First-principles data

Formula, Symmetry, Case, Method, Result
Co3In7, Im-3m, "neutral In vacancy (4-fold site), 40-atom cell", r2SCAN+rVV10, mean density of states in a window of roughly ±0.4 eV centred on EF 0.481 states/eV per atom; spin polarization near EF -47.08 %; net magnetic moment of the simulation cell (spin only) 14.73 μB; max. atomic spin moment ms 1.596 μB
tetragonal Mg₂Sc₂Au₂AgZn, P4̄m2, "neutral silver-on-gold antisite (Ag_Au) (site 2 of 2), calculated in a cell of 32 atoms", HSE06, mean density of states in a window of roughly ±0.4 eV centred on EF 0.437 states/eV per atom